We ran DFT (r2SCAN) on CdTcF6 (cadmium technetium fluoride) (space group No. 148) and found that its electron density of states mass is 4.4 m_e, its effective density of conduction states at 300 K is 2.3e+20 per cm³, its distance to the next conduction band of its spin is 0.12 eV, its distance to the conduction bottom of the other spin is 0.83 eV, its hole mass is 8.9 m_e and its hole density of states mass is 9.3 m_e.

When AuK2OH (space group No. 11) is calculated with DFT (r2SCAN), the electron density of states mass is 0.84 m_e, the effective density of conduction states at 300 K is 1.9e+19 per cm³, the distance to the next conduction band is 0.19 eV, the hole mass is 1.2 m_e, the hole density of states mass is 8.4 m_e and the effective density of valence states at 300 K is 6.1e+20 per cm³.

When NaAcC2N4 (space group No. 97) is calculated with DFT (r2SCAN), the electron density of states mass is 1.4 m_e, the effective density of conduction states at 300 K is 4e+19 per cm³, the distance to the next conduction band is 1.01 eV, the hole mass is 1.3 m_e, the hole density of states mass is 3.1 m_e and the effective density of valence states at 300 K is 1.4e+20 per cm³.

When C15H15FN4O2S2 (space group P-1) is calculated with r2SCAN+rVV10, the electron density of states mass is 7.1 m_e, the effective density of conduction states at 300 K is 4.8e+20 per cm³, the distance to the next conduction band is 0.20 eV, the hole density of states mass is 14 m_e, the effective density of valence states at 300 K is 1.3e+21 per cm³ and the distance to the next valence band is 0.04 eV.

When AgPbOBr (space group P4/nmm) is calculated with r2SCAN+rVV10, the electron density of states mass is 0.28 m_e, the effective density of conduction states at 300 K is 3.7e+18 per cm³, the distance to the next conduction band is 0.99 eV, the hole mass is 1.6 m_e, the hole density of states mass is 3.4 m_e and the effective density of valence states at 300 K is 1.6e+20 per cm³.

When KTa(AsO4)2 (space group C2/m) is calculated with DFT (r2SCAN), the electron density of states mass is 1.6 m_e, the effective density of conduction states at 300 K is 4.9e+19 per cm³, the distance to the next conduction band is 0.78 eV, the hole mass is 5.3 m_e, the hole density of states mass is 6.2 m_e and the effective density of valence states at 300 K is 3.9e+20 per cm³.

We ran r2SCAN+U on Sr2NiWO6 (strontium nickel tungsten oxide) (space group No. 12) and found that its electron density of states mass is 6.1 m_e, its effective density of conduction states at 300 K is 3.8e+20 per cm³, its distance to the next conduction band of its spin is 0.05 eV, its hole mass is 3.6 m_e, its hole density of states mass is 4.9 m_e and its effective density of valence states at 300 K is 2.7e+20 per cm³.

We ran DFT (r2SCAN) on Tl2Ni3PtSe6 (thallium nickel platinum selenide) (space group No. 164) and found that its electron density of states mass is 0.76 m_e, its effective density of conduction states at 300 K is 1.7e+19 per cm³, its distance to the next conduction band is 0.89 eV, its hole mass is 0.61 m_e, its hole density of states mass is 2.2 m_e and its effective density of valence states at 300 K is 8.1e+19 per cm³.

When C10H10Cl2N2 (space group C2/c) is calculated with r2SCAN+rVV10, the electron density of states mass is 8.9 m_e, the effective density of conduction states at 300 K is 6.7e+20 per cm³, the distance to the next conduction band is 0.00 eV, the hole mass is 9.9 m_e, the hole density of states mass is 14 m_e and the effective density of valence states at 300 K is 1.4e+21 per cm³.

We ran r2SCAN+U on BaMnV2O8 (barium manganese vanadium oxide) (space group No. 12) and found that its electron density of states mass is 3.8 m_e, its effective density of conduction states at 300 K is 1.8e+20 per cm³, its distance to the next conduction band of its spin is 0.11 eV, its distance to the conduction bottom of the other spin is 0.37 eV, its hole mass is 2.6 m_e and its hole density of states mass is 4.1 m_e.

We ran DFT (r2SCAN) on Na2AgAlAs2 (sodium silver aluminum arsenide) (space group No. 72) and found that its electron density of states mass is 0.13 m_e, its effective density of conduction states at 300 K is 1.2e+18 per cm³, its distance to the next conduction band is 0.75 eV, its hole mass is 0.32 m_e, its hole density of states mass is 0.48 m_e and its effective density of valence states at 300 K is 8.4e+18 per cm³.

When Fr2NaCeF6 (space group Fm-3m) is calculated with r2SCAN+U, the electron density of states mass is 36 m_e, the effective density of conduction states at 300 K is 5.5e+21 per cm³, the distance to the next conduction band of its spin is 0.00 eV, the distance to the conduction bottom of the other spin is 0.36 eV, the hole density of states mass is 31 m_e and the effective density of valence states at 300 K is 4.3e+21 per cm³.

We ran r2SCAN+rVV10 on Sr2PuCl8 (space group C2/m) and found that its electron density of states mass is 13 m_e, its effective density of conduction states at 300 K is 1.2e+21 per cm³, its distance to the next conduction band of its spin is 0.34 eV, its distance to the conduction bottom of the other spin is 1.01 eV, its hole mass is 2.4 m_e and its hole density of states mass is 1.7 m_e.

When K3PbMn2Cl9 (potassium lead manganese chloride) (space group No. 164) is calculated with r2SCAN+U+rVV10, the electron density of states mass is 4.0 m_e, the effective density of conduction states at 300 K is 2e+20 per cm³, the distance to the next conduction band of its spin is 0.34 eV, the hole mass is 2.4 m_e, the hole density of states mass is 3.6 m_e and the effective density of valence states at 300 K is 1.7e+20 per cm³.

When C11H17NO (space group No. 5) is calculated with r2SCAN+rVV10, the electron density of states mass is 8.4 m_e, the effective density of conduction states at 300 K is 6.1e+20 per cm³, the distance to the next conduction band is 0.00 eV, the hole mass is 12 m_e, the hole density of states mass is 7.3 m_e and the effective density of valence states at 300 K is 5e+20 per cm³.

We ran r2SCAN+rVV10 on RbSrIrCl6 (rubidium strontium iridium chloride) (space group No. 149) and found that its electron density of states mass is 8.0 m_e, its effective density of conduction states at 300 K is 5.7e+20 per cm³, its distance to the next conduction band is 0.04 eV, its hole mass is 7.1 m_e, its hole density of states mass is 12 m_e and its effective density of valence states at 300 K is 1e+21 per cm³.

We ran r2SCAN+rVV10 on C5H8N2O5 (space group No. 2) and found that its electron density of states mass is 10 m_e, its effective density of conduction states at 300 K is 8.2e+20 per cm³, its distance to the next conduction band is 0.08 eV, its hole mass is 6.5 m_e, its hole density of states mass is 8.4 m_e and its effective density of valence states at 300 K is 6.1e+20 per cm³.

We ran r2SCAN+rVV10 on ordered Rb0.5Na0.5PuCl4 (space group No. 10) and found that its electron density of states mass is 18 m_e, its effective density of conduction states at 300 K is 1.9e+21 per cm³, its distance to the next conduction band of its spin is 0.20 eV, its hole density of states mass is 32 m_e, its effective density of valence states at 300 K is 4.6e+21 per cm³ and its distance to the next valence band of its spin is 0.09 eV.

We ran DFT (r2SCAN) on SrAg2Ta2O7 (space group Immm) and found that its electron density of states mass is 0.58 m_e, its effective density of conduction states at 300 K is 1.1e+19 per cm³, its distance to the next conduction band is 0.97 eV, its hole mass is 2.2 m_e, its hole density of states mass is 3.6 m_e and its effective density of valence states at 300 K is 1.7e+20 per cm³.

We ran DFT (r2SCAN) on Gd3BiO7 (gadolinium bismuth oxide) (space group No. 63) and found that its electron density of states mass is 0.69 m_e, its effective density of conduction states at 300 K is 1.4e+19 per cm³, its distance to the next conduction band of its spin is 0.94 eV, its hole mass is 2.1 m_e, its hole density of states mass is 2.7 m_e and its effective density of valence states at 300 K is 1.1e+20 per cm³.

When Sm2Cu(SO4)2(TeO3)2 (space group P-1) is calculated with DFT (r2SCAN), the electron density of states mass is 19 m_e, the effective density of conduction states at 300 K is 2.1e+21 per cm³, the distance to the next conduction band of its spin is 2.08 eV, the hole density of states mass is 17 m_e, the effective density of valence states at 300 K is 1.8e+21 per cm³ and the distance to the next valence band of its spin is 0.24 eV.

When SnCaP4O12 (space group No. 15) is calculated with DFT (r2SCAN), the electron density of states mass is 5.2 m_e, the effective density of conduction states at 300 K is 2.9e+20 per cm³, the distance to the next conduction band is 0.00 eV, the hole mass is 3.1 m_e, the hole density of states mass is 5.4 m_e and the effective density of valence states at 300 K is 3.1e+20 per cm³.

When BaSiO3 (space group C2/c) is calculated with DFT (r2SCAN), the electron density of states mass is 0.48 m_e, the effective density of conduction states at 300 K is 8.3e+18 per cm³, the distance to the next conduction band is 1.11 eV, the hole mass is 14 m_e, the hole density of states mass is 13 m_e and the effective density of valence states at 300 K is 1.2e+21 per cm³.

When ordered SrTe0.75S0.25 (space group No. 13) is calculated with r2SCAN+rVV10, the electron density of states mass is 0.86 m_e, the effective density of conduction states at 300 K is 2e+19 per cm³, the distance to the next conduction band is 0.00 eV, the hole mass is 0.69 m_e, the hole density of states mass is 0.71 m_e and the effective density of valence states at 300 K is 1.5e+19 per cm³.